First-principles data

We ran r²SCAN on the (10-12) surface of Ti2SnN [P63/mmc] and found that its surface formation energy is 1.42 J/m². When the (041) face of YReB4 [#55] is calculated with r²SCAN, the surface formation energy is 2.31 J/m². We ran r²SCAN on the (102) face of Ba2Pt [#62] and found that its surface formation energy is 0.36 J/m². When the (100) face of MgPtCl4 [#65] is calculated with r²SCAN (remark: perhaps lowered by a distortion), the surface formation energy is 0.05 J/m². When the (101) surface of Y2W2O7 [I41/a] is calculated with r2SCAN+U (remark: may be polar), the surface formation energy is 1.26 J/m². We ran r²SCAN on the (11-2) face of Ca24Mg7PtO32 [#12] and found that its surface formation energy is 1.34 J/m². When the (110) face of Fe2Cr4O15 [#1] is calculated with r2SCAN+U+rVV10 (remark: perhaps lowered by a distortion), the surface formation energy is 0.42 J/m². We ran r2SCAN+rVV10 on the (001) face of AgMg3PdVO4(PO4)2 [#15] and found that its surface formation energy is 1.13 J/m². We ran r2SCAN+rVV10 on the (001) surface of Sc18Sn4N17 [P4/mmm] and found that its surface formation energy is 0.33 J/m². We ran r2SCAN+rVV10 on the (01-18) face of CuPt-ordered In0.5Ga0.5As [#160] and found that its surface formation energy is 0.73 J/m². We ran r²SCAN on the (100) surface of MoSi2 [Pnma] and found that its surface formation energy is 2.49 J/m². When the (230) surface of Zn3MoN4 [Pmn21] is calculated with r²SCAN, the surface formation energy is 1.06 J/m². When the (33-1) face of MgBe2S3 [#9] is calculated with r²SCAN, the surface formation energy is 0.62 J/m². When the (121) face of MgPd4 [#87] is calculated with r²SCAN, the surface formation energy is 1.42 J/m². We ran r2SCAN+rVV10 on the (116) face of MnSn3O8 [#65] and found that its surface formation energy is 1.87 J/m². We ran r²SCAN on the (210) surface of RaTaO3 [Pm-3m] and found that its surface formation energy is 1.21 J/m². When the (111) face of L12 Pt3Ge is calculated with r²SCAN (remark: perhaps lowered by a distortion), the surface formation energy is 1.20 J/m². We ran r²SCAN on the (20-1) face of PbTi3O7 [#15] and found that its surface formation energy is 0.84 J/m². We ran r²SCAN on the (010) face of Sr5Cu12ZrSi6Se24 [#5] and found that its surface formation energy is 0.18 J/m². We ran r²SCAN on the (110) face of magnesium aluminum oxide spinel and found that its surface formation energy is 2.08 J/m². Measurements on MgAl2O4 (spinel, Fd-3m) find a mean surface energy of 1.8 J/m² (surface enthalpy, derived indirectly, oxide melt solution calorimetry). We ran r²SCAN on the (701) surface of LaNi2As2 [Imm2] (no spin) and found that its surface formation energy is 1.04 J/m². When the (100) face of KSc3O5 [#12] is calculated with r2SCAN+rVV10, the surface formation energy is 0.77 J/m². We ran r²SCAN on the (103) surface of CuAgAu2 [P4/mmm] and found that its surface formation energy is 1.08 J/m². When the (111) face of Ti2Al5Ge [#115] is calculated with r²SCAN, the surface formation energy is 1.64 J/m².